[r2SCAN meta-GGA] La3AlCrS7(001) (P21), S-terminated, with S and La beneath: magnetization integrated within the sphere around each topmost Cr atom = 3.24 Bohr magnetons
[r2SCAN+U] MnZr(BO3)2 (R-3), (10-14) surface, ending in O over O and MnZrB2O2: magnetization integrated within the sphere around each topmost Mn atom = 4.10 Bohr magnetons
[r2SCAN meta-GGA] Y8CoIn3(10-10) (P63mc), terminated by 2 Y, with Y beneath: magnetization integrated within the sphere around each topmost Co atom = 0.16 Bohr magnetons
[r2SCAN meta-GGA] Cs3Yb(SO4)3 (Cc), (010) surface, ending in CsO over Cs: magnetization integrated within the sphere around each topmost Yb atom = 0.92 Bohr magnetons
[r2SCAN meta-GGA] EuRu2Si2(001) (I4/mmm), terminated by a half layer of Eu, with Si beneath: magnetization integrated within the sphere around each topmost Eu atom = 6.84 Bohr magnetons
[r2SCAN meta-GGA] Gd(SO4)(OH) (P21/c), (10-2) surface, ending in O over O and H: magnetization integrated within the sphere around each topmost Gd atom = 6.86 Bohr magnetons
[r2SCAN meta-GGA] CsCl-type GdCd(111), terminated by a half layer of Cd, with Gd beneath: magnetization integrated within the sphere around each topmost Gd atom = 7.43 Bohr magnetons
[r2SCAN+U] Ruddlesden–Popper Sr2FeO3F(001), F-terminated, with Sr beneath: magnetization integrated within the sphere around each topmost Fe atom = 3.80 Bohr magnetons
[r2SCAN+U] LaV(PO4)2(100) (C2), O-terminated, with O beneath: magnetization integrated within the sphere around each topmost V atom = 1.50 Bohr magnetons
[r2SCAN+U] CuMnVO4(010) (Cmcm), terminated by a half layer of O, with Cu, V, 2 O, 2 Mn, 2 O, V, Cu and 4 O beneath: magnetization integrated within the sphere around each topmost Mn atom = 4.16 Bohr magnetons
[r2SCAN meta-GGA] Sr3Cu2O5(110) (Immm), terminated by a half layer of O, with Sr3Cu2O3 beneath: magnetization integrated within the sphere around each topmost Cu atom = 0.38 Bohr magnetons
[r2SCAN meta-GGA] FeAl(100) (P4/mmm), terminated by a half layer of Fe, with Al beneath: magnetization integrated within the sphere around each topmost Fe atom = 2.93 Bohr magnetons
[r2SCAN+U] Ba8V7O22(20-1) (C2/m), terminated by 2 O (out of BaO2), with BaO, VO, Ba (out of BaO2) and O beneath: magnetization integrated within the sphere around each topmost V atom = 0.00 Bohr magnetons
[r2SCAN+U] MnGeO4 (Cmmm), (010) surface, ending in O over MnGeO2: magnetization integrated within the sphere around each topmost Mn atom = 2.54 Bohr magnetons
[r2SCAN+U+rVV10] CsNiBr3 (P63/mmc), (11-20) surface, ending in half a plane of CsNiBr over Br: magnetization integrated within the sphere around each topmost Ni atom = 1.62 Bohr magnetons
[r2SCAN meta-GGA] CaMnSn(100) (P4/nmm), CaMnSn-terminated, with CaMnSn beneath: magnetization integrated within the sphere around each topmost Mn atom = 4.18 Bohr magnetons
[r2SCAN+U] RbFeP2O7 (P21/c), (001) surface, ending in half a plane of O over half a plane of O and Rb: magnetization integrated within the sphere around each topmost Fe atom = 3.91 Bohr magnetons
[r2SCAN meta-GGA] FeRh4Ge2 (R-3m), (01-12) surface, ending in half a plane of Fe over 2 Rh: magnetization integrated within the sphere around each topmost Fe atom = 3.36 Bohr magnetons, magnetization integrated within the sphere around each topmost Rh atom = 0.35 Bohr magnetons
[r2SCAN+rVV10] YbPdBi (F-43m), (100) surface, ending in half a plane of Pd over YbBi: magnetization integrated within the sphere around each topmost Yb atom = 0.36 Bohr magnetons
[r2SCAN meta-GGA] D03-ordered Fe3Co(111), terminated by a half layer of Fe, with Fe and Co beneath: magnetization integrated within the sphere around each topmost Fe atom = 3.01 Bohr magnetons, magnetization integrated within the sphere around each topmost Co atom = 1.94 Bohr magnetons
[r2SCAN meta-GGA] antiperovskite Mn3PdN (Pm-3m), (110) surface, ending in half a plane of Mn over MnPdN: magnetization integrated within the sphere around each topmost Mn atom = 3.68 Bohr magnetons
[r2SCAN+U+rVV10] Mn(OH)Cl(101) (Pnma), Cl-terminated, with Cl beneath: magnetization integrated within the sphere around each topmost Mn atom = 4.19 Bohr magnetons
[r2SCAN+U] Rb3Cr(OH)6(10-14) (R-3c), H-terminated, with Rb0.5OH2 (out of RbO2H2), Rb0.5O (out of RbO2H2), O and RbCr beneath: magnetization integrated within the sphere around each topmost Cr atom = 2.46 Bohr magnetons
[r2SCAN+rVV10] C16H20Cl2FeMnN6O2(10-1) (P-1), terminated by 3 H, with H beneath: magnetization integrated within the sphere around each topmost Mn atom = 4.26 Bohr magnetons
[r2SCAN+U] SrMgCo2F8(10-1) (P2/m), F-terminated, with F and 2 F beneath: magnetization integrated within the sphere around each topmost Co atom = 2.62 Bohr magnetons
[r2SCAN+U] SrV3O7 (Pmmn), (011) surface, ending in 2 O over Sr: magnetization integrated within the sphere around each topmost V atom = 0.57 Bohr magnetons
[r2SCAN+U] CuCoF4(110) (Cmmm), terminated by a half layer of Cu, with F beneath: magnetization integrated within the sphere around each topmost Cu atom = 0.73 Bohr magnetons, magnetization integrated within the sphere around each topmost Co atom = 2.62 Bohr magnetons
[r2SCAN meta-GGA] La4Cu3MoO12(100) (P21/m), terminated by 4 O, with 2 Cu beneath: magnetization integrated within the sphere around each topmost Cu atom = 0.55 Bohr magnetons
[r2SCAN meta-GGA] tetragonal LaFeAsO(113), terminated by a half layer of Fe2As2, with La, 2 O, La, Fe2As2 and La beneath: magnetization integrated within the sphere around each topmost Fe atom = 2.94 Bohr magnetons
[r2SCAN+U] SrNi(SeO4)2 (R-3), (0001) surface, ending in half a plane of Sr over O: magnetization integrated within the sphere around each topmost Ni atom = 1.73 Bohr magnetons
[r2SCAN meta-GGA] Fe5CoGe6 (P2/m), (100) surface, ending in half a plane of FeCo over FeGe3: magnetization integrated within the sphere around each topmost Fe atom = 2.75 Bohr magnetons, magnetization integrated within the sphere around each topmost Co atom = 1.51 Bohr magnetons
[r2SCAN meta-GGA] MnCo3Ga4(001) (P4/mmm), terminated by a half layer of Mn, with Ga beneath: magnetization integrated within the sphere around each topmost Mn atom = 4.05 Bohr magnetons, magnetization integrated within the sphere around each topmost Co atom = 0.78 Bohr magnetons